HfO4Zr (No. 7), strontium–nitrogen defect pair (Sr_Hf–N_O), polar orthorhombic phase, Hf and Zr in alternate (001) planes, charge 0, spin 1/2, on the O site with 2 Hf and 1 Zr at a mean 2.11 Å, about C1 symmetry, nucleus: O with 1 N at 1.38 Å, 2 Zr at 2.26 to 2.35 Å and 2 Hf at 2.37 to 2.64 Å, 1.38 Å from the atom with the most spin / DD-PBE0 on HSE06 geometries / Fermi contact hyperfine coupling a_iso of ¹⁷O: -13.4 MHz / electron–nuclear dipolar coupling constant T for ¹⁷O (A∥ = A_iso + 2T): -27.6 MHz / nuclear quadrupole coupling constant of ¹⁷O: -11.4 MHz / Voronoi spin population of the atom: 0.153 electrons